HISS predicts that the (1 1 0) InAlBP₃ surface in Pmn2₁ (10.5-Å-thick slab) (remark: doubtful: it includes the strain energy of another functional's geometry) has a surface formation energy of 1.1 J/m2.

MACE-MPA-0 (machine-learned potential) predicts that the (100) surface of AgAl3 in Pmmn (8.7 Å film) has a surface formation energy of 0.8 J/m2.

r2SCAN+D3(BJ) predicts that a (112̄0)-oriented surface of dititanium nitride (Ti₂N) in P3̄1m (10.2-Å-thick slab) has a surface formation energy of 3.2 J/m2.

HSE12s gives the (0 0 1) PoSe₃ surface in Im3̄m (11.7-Å-thick slab) (remark: doubtful: it includes the strain energy of another functional's geometry) a surface formation energy of 0.0 J/m2.

HSE12s gives the (110) surface of Ta3NbC in C2/m (12.5 Å film) (remark: doubtful: it includes the strain energy of another functional's geometry) a surface formation energy of 3.4 J/m2.

vdW-DF3-opt2 gives the (1 1 0) Ir₃PtGa₄ surface in P4/mmm (10.3-Å-thick slab) (remark: doubtful: it includes the strain energy of another functional's geometry) a surface formation energy of 1.6 J/m2.

TM gives the (0 0 1) Ti₃W surface in Cmcm (4.4-Å-thick slab) (remark: doubtful: it includes the strain energy of another functional's geometry) a surface formation energy of 2.4 J/m2.

hybrid DFT (HSE06) predicts that the (1 1 0) MnRhCoSi surface in F4̄3m (6.1-Å-thick slab) (remark: doubtful: it includes the strain energy of another functional's geometry) has a surface formation energy of 1.9 J/m2.

r2SCAN+rVV10 predicts that the (1 1 0) NiBi₂ surface in Pa3̄ (9.2-Å-thick slab) (remark: doubtful: it includes the strain energy of another functional's geometry) has a surface formation energy of 0.7 J/m2.

DFT (LDA) gives the (110) surface of Zr2N2O in C2/m (11.7 Å film) (remark: doubtful: it includes the strain energy of another functional's geometry) a surface formation energy of 2.2 J/m2.

BEEF-vdW predicts that the (1 0 0) Ni₃Cu₂Ga surface in Cmmm (11.0-Å-thick slab) (remark: doubtful: it includes the strain energy of another functional's geometry) has a surface formation energy of 1.7 J/m2.

MS0 predicts that the (0 1 0) Hg₂Zn₃S₂Te₃ surface in Imm2 (4.2-Å-thick slab) (remark: doubtful: it includes the strain energy of another functional's geometry) has a surface formation energy of 0.2 J/m2.